Calculated properties

Task: estimate the RPBE result for W(110) with Ni in a quarter of its top layer (remark: the added element's arrangement is assumed).
Answer: work function 4.49 eV

Q: What does RPBE//rev-vdW-DF2 give for the (111) surface of IrAl (Pm-3m) (outer planes as cut: Al/Ir/Al/Ir at depths of 0.0/0.9/1.7/2.6 Å) (remark: not checked against measurements)?
A: The work function is 4.51 eV.

Q: What does r2SCAN+rVV10 on rescaled PBEsol geometries give for the (375) surface of CoSi2 (fluorite structure, unreconstructed, terrace ending in a whole Si-Co-Si layer, vicinal to (111), second lowest-energy edge termination in PBEsol at midway chemical potentials, whose least coordinated atom is Si with 5 neighbours, stoichiometric) (remark: not checked against measurements)?
A: The work function is 5.01 eV.

Task: estimate the PBEsol on r2SCAN+rVV10 geometries result for the clean Pd(111) surface.
Answer: work function 5.40 eV

Q: What does r2SCAN+rVV10//rev-vdW-DF2 give for the (102) face of rhodium monosilicide (Pnma) (outer planes as cut: Si/Rh/Si/Rh at depths of 0.0/0.1/0.4/0.9 Å, axes: 5.6 × 3.1 × 6.4 Å) (remark: not checked against measurements)?
A: The work function is 4.89 eV.

Q: What does DFT (PBEsol) give for cleavage along a (0001) plane doped with S at Co sites in cobalt metal (P6<sub>3</sub>/mmc) (4.78 S per nm² or 1 per 4 primitive cells of the plane, neutral cell, cut between atomic planes 1.98 Å apart, with S on the relaxed surface after cleaving)?
A: The work function (of the face with S) is 5.19 eV.

Task: estimate the r2SCAN+rVV10 result for Cu(100) with Ga in a quarter of its top layer (remark: the added element's arrangement is assumed).
Answer: work function 4.66 eV

Q: What does RPBE//rev-vdW-DF2 give for the (010) face of nickel monosilicide (Pnma) (axes: 5.2 × 3.4 × 5.6 Å) (remark: not checked against measurements)?
A: The work function is 4.67 eV.
When NiSi (Pnma) is measured, the work function is 4.82 eV.

Q: What does DFT (PBEsol) give for Mo3Ru surface alloy on Mo(110), confined to the top layer (remark: the added element's arrangement is assumed)?
A: The work function is 4.69 eV.

Q: What does RPBE//rev-vdW-DF2 give for the (210) face of trimolybdenum silicide (Pm-3n) (outer planes as cut: Mo/Si/Mo/Mo4Si at depths of 0.0/0.5/1.1/1.6 Å) (remark: not checked against measurements)?
A: The work function is 3.90 eV.

Q: What does RPBE on rescaled PBEsol geometries give for the (2 1 -1) free surface of moly disilicide (C11b structure, unreconstructed, vicinal to (110), lowest-energy edge termination in PBEsol at midway chemical potentials, whose least coordinated atom is Si with 5 neighbours, stoichiometric) (remark: not checked against measurements)?
A: The work function is 4.36 eV.

Q: What does rev-vdW-DF2 give for the (110) face of PdAl intermetallic (P2<sub>1</sub>3) (outer planes as cut: AlPd/Al/Al/AlPd at depths of 0.0/0.7/1.1/1.7 Å) (remark: not checked against measurements)?
A: The work function is 4.74 eV.

Q: What does r2SCAN+rVV10//rev-vdW-DF2 give for the (10-12) face of WAl<sub>5</sub> intermetallic (P6<sub>3</sub>22) (outer planes as cut: Al2/Al2/Al2/AlW at depths of 0.0/0.5/1.0/1.5 Å) (remark: not checked against measurements)?
A: The work function is 4.63 eV.

Task: estimate the RPBE on rescaled PBEsol geometries result for the (750) face of elemental tantalum (Im-3m) (unreconstructed, vicinal to (110)) (remark: not checked against measurements).
Answer: work function 4.26 eV
In the lab, Ta (Im-3m) shows a work function of 4.19 eV (thermionic emitter).

Task: estimate the rev-vdW-DF2 result for the (021) face of scandium monosilicide (Cmcm) (outer planes as cut: Sc/Sc/Si/Si at depths of 0.0/0.2/1.3/1.8 Å, axes: 4.0 × 9.9 × 3.7 Å) (remark: not checked against measurements).
Answer: work function 3.44 eV

Q: What does DFT (PBEsol) give for Ir(111) with Pt in a quarter of its top layer (remark: the added element's arrangement is assumed)?
A: The work function is 5.57 eV.

Task: estimate the LDA on rescaled PBEsol geometries result for the (5 5 -1) free surface of ruthenium monoaluminide (Pm-3m) (unreconstructed, vicinal to (110), lowest-energy edge termination in PBEsol at midway chemical potentials, whose least coordinated atom is Al with 7 neighbours, with 0.5 more Al atoms per period than the crystal and its terraces would have) (remark: not checked against measurements).
Answer: work function 4.92 eV

Task: estimate the optB88-vdW//rev-vdW-DF2 result for the (211) surface of WSi2 (I4/mmm) (outer planes as cut: Si/Si/W/Si at depths of 0.0/0.5/0.9/1.4 Å, axes: 3.2 × 3.2 × 7.9 Å) (remark: not checked against measurements).
Answer: work function 5.23 eV
When WSi2 (I4/mmm) is measured, the work function is 4.7 eV (approximate mid-value of reported values).

Task: estimate the r2SCAN+rVV10//rev-vdW-DF2 result for the (101) face of zirconium trialuminide (I4/mmm) (outer planes as cut: Al/Al/Al/Al at depths of 0.0/0.5/1.0/1.5 Å, number 1 by rising energy of 2 such terminations, which differ deeper down, axes: 4.0 × 4.0 × 17.3 Å) (remark: not checked against measurements).
Answer: work function 4.73 eV
As measured, ZrAl3 (phase not stated) has a work function of 3.31 eV (1400 K, approximate).

Q: What does r2SCAN+rVV10 give for bare TiC(100)?
A: The work function is 4.51 eV.

Q: What does DFT (r2SCAN) give for the (211) face of titanium(III) nitride (Fm-3m) (15.5 Å slab, relaxed in the 1×1 cell, cut between atomic planes 0.86 Å apart, with Ti and N outermost on both sides) (remark: r2SCAN probably overstates the clean faces' magnetism)?
A: The work function is 4.05 eV.
When TiN (Fm-3m) is measured, the work function is 3.74 eV (approximate value).

Q: What does rev-vdW-DF2 give for the (010) face of titanium monosilicide (Pnma) (axes: 6.5 × 3.6 × 5.0 Å) (remark: not checked against measurements)?
A: The work function is 4.19 eV.

Task: estimate the DFT (r2SCAN) result for the (111) face of scandium trialuminide (Pm-3m) (L12 structure, 16.5 Å slab, relaxed in the 1×1 cell, cut between atomic planes 2.36 Å apart, with Al and Sc outermost on both sides).
Answer: work function 4.37 eV

Task: estimate the rev-vdW-DF2 result for the (001) face of Rh<sub>2</sub>Si (rhodium silicide) (Pnma) (outer planes as cut: Rh/Si/Rh/Rh at depths of 0.0/0.7/0.9/2.0 Å, axes: 5.5 × 3.9 × 7.4 Å) (remark: not checked against measurements).
Answer: work function 4.93 eV